Calculated properties

| formula | space group | functional | refractive index n (λ → ∞) | high-frequency relative permittivity | n(589 nm) | optical birefringence (λ → ∞) | birefringence at a wavelength of 589 nm | photon energy at which the direct absorption coefficient reaches 1 μm⁻¹ [eV] |
|---|---|---|---|---|---|---|---|---|
| RbMnAuS2 | Cmme | r2SCAN+rVV10 shifted to the HSE06 gap | 2.40 | 5.74 | 2.62 | 0.273 | 0.502 | 2.50 |